Computed values

We ran HSE06 ΔSCF on a Ga atom (bonded to 3 O at 1.81 to 1.90 Å and 1 N at 2.03 Å; 5.4 Å from the defect's centre; 1.2 Å into the amorphous SiO2 from the interface at the N face (000-1) of GaN) at interstitial H (charge +1; 2.4 Å into the amorphous SiO2 from the interface at the N face (000-1) of GaN) in a stack of GaN capped with SiO<sub>2</sub> on its polar surfaces (remark: atoms' shifts narrowly missed their lab check; one small model of the interface; includes this model's interface dipole) and found that its ΔE<sub>B</sub>(Ga 2p) with respect to the mean E<sub>B</sub> inside the GaN without the defect is 0.92 eV.

When a Ga atom (neighbours O at 1.83, 1.93, 2.10 and 2.13 Å; H at 1.63 Å; nearest metal Zn at 2.79 Å; 1.63 Å from the defect) at an O vacancy holding two H (charge 0; as two H on metals; the missing O was bonded to 2 In, 1 Ga and 1 Zn; nearest metals Ga at 1.7 Å, Zn at 2.1 Å, In at 2.5 Å, In at 2.8 Å and Ga at 2.9 Å) in InGaZnO<sub>4</sub> in a low-density amorphous state at 5.53 g/cm³ is calculated with r2SCAN ΔSCF (remark: not checked against measurements; a learned potential made the glass), the Ga 2p core-level shift (CLS) from the mean Ga binding energy in the pristine film is -0.20 eV.

We ran r2SCAN ΔSCF on HSE06 geometries on a Ga atom (bonded to 4 O at 1.83 to 1.95 Å; 2.5 Å from the defect's centre; 5.1 Å into the amorphous InGa3Zn2O8 from the interface) at an O vacancy (charge 0; 4.1 Å into the amorphous InGa3Zn2O8 from the interface) in a stack of amorphous HfO<sub>2</sub> on an amorphous InGa<sub>3</sub>Zn<sub>2</sub>O<sub>8</sub> substrate (remark: atoms' shifts narrowly missed their lab check; one small model of the interface; includes a wider rearrangement of the stack) and found that its ΔBE (Ga 2p, same atom, with defect minus without) is 0.14 eV.

When a Ga atom (with a share of the trapped electrons; neighbours O at 1.85, 1.92 and 1.97 Å; nearest metal Ga at 2.41 Å; 2.47 Å from the defect) at interstitial H (charge -1; as a hydroxyl; nearest metals Ga at 2.4 Å, Ga at 2.5 Å, Ga at 2.5 Å, Ga at 2.6 Å and Ga at 2.9 Å) in non-crystalline Ga<sub>2</sub>O<sub>3</sub> is calculated with LAK ΔSCF on r2SCAN geometries (remark: not checked against measurements; a learned potential made the glass; metals trap two of the electrons, and in HSE06 such forms are almost never as stable as charge +1; without the cell's charged background, about 0.2 eV higher per unit of positive charge), the Ga 2p core-level shift (CLS) from the mean Ga binding energy in the pristine film is -0.28 eV.